orthorhombic potassium copper phosphate (space group Pbca) / DFT-r2SCAN / computed band gap 1.7 eV
orthorhombic USnTe4 (space group Cmc21) / DFT-HSE06 / computed band gap 0.9 eV
trigonal AcPtPuO6 (space group P-31c) / DFT-HSE06 / computed band gap 2.6 eV
tetragonal FePd6Te (space group P4/mmm) / DFT-HSE06 / computed band gap 0.0 eV
Li4PtGeO6 (space group C2) / DFT-HSE06 / computed band gap 4.3 eV
rhombohedral Sr3SeF3 (space group R-3) / DFT-HSE06 / computed band gap 1.3 eV
orthorhombic Li2MnSiS4 (space group Pna21) / DFT-r2SCAN / computed band gap 2.7 eV
monoclinic LiSmO2 (space group P21/c) / DFT-HSE06 (remark: 4f levels left out) / computed band gap 5.2 eV
triclinic Cs2KEuF6 (space group P-1) / DFT-HSE06 / computed band gap 5.3 eV
monoclinic Ni2PdPt6 (space group C2/m) / DFT-HSE06 / computed band gap 0.0 eV
triclinic Ag3SbF12 (space group P-1) / DFT-HSE06 / computed band gap 1.6 eV
monoclinic AgPaCl6 (space group C2/m) / DFT-HSE06 / computed band gap 3.0 eV
cubic NiIrP (space group F-43m) / DFT-r2SCAN / computed band gap 0.0 eV
monoclinic HgMn5Cl12 (space group C2/m) / r2SCAN+U+rVV10 / computed band gap 2.9 eV
orthorhombic SrGdAgTe3 (space group Cmcm) / DFT-HSE06 / computed band gap 1.4 eV
orthorhombic NpHfSe4 (space group Imma) / r2SCAN+rVV10 / computed band gap 1.0 eV
triclinic C22H13ClN2 (space group P-1) / r2SCAN+rVV10 / computed band gap 2.1 eV
monoclinic Na2Cd3O4 (space group C2/m) / DFT-HSE06 / computed band gap 1.2 eV
orthorhombic RbAgCdSe2 (space group Cmme) / DFT-HSE06 / computed band gap 2.3 eV
hexagonal Ca3Be6(B3O10)(BO3)2F (space group P63/m) / DFT-HSE06 / computed band gap 7.7 eV
orthorhombic InTe2O5F (space group C2221) / DFT-HSE06 / computed band gap 4.6 eV
BaYAgSe3 (space group P21/m) / r2SCAN+rVV10 / computed band gap 1.2 eV
rhombohedral KErO2 (space group R-3m) / DFT-HSE06 (remark: 4f levels left out) / computed band gap 5.6 eV
orthorhombic C12H12HoNaO12 (space group C2221) / DFT-HSE06 (remark: 4f levels left out) / computed band gap 3.8 eV
orthorhombic Na3OsN3 (space group Cmcm) / DFT-r2SCAN / computed band gap 2.3 eV
orthorhombic KSi2N3 (space group Cmc21) / DFT-HSE06 / computed band gap 5.1 eV
monoclinic In2HfSe3 (space group P21/m) / DFT-HSE06 / computed band gap 0.2 eV
tetragonal Pd8In2Se (space group P4/mmm) / DFT-HSE06 / computed band gap 0.0 eV
Ba2RuO5 (space group P4/mmm) / DFT-HSE06 / computed band gap 1.0 eV
CsIrO3 (space group P63/mmc) / DFT-HSE06 / computed band gap 0.0 eV
tetragonal Ti2FeNiBi2 (space group I-42d) / DFT-HSE06 / computed band gap 0.0 eV
monoclinic Li2TcGaH6 (space group Cm) / DFT-HSE06 / computed band gap 3.1 eV